First-principles data

We ran r2SCAN on Ta$_6$Ni$_9$Pt$_2$CuCd$_2$ in No. 99 and found that its energy of formation is -0.31 eV per atom.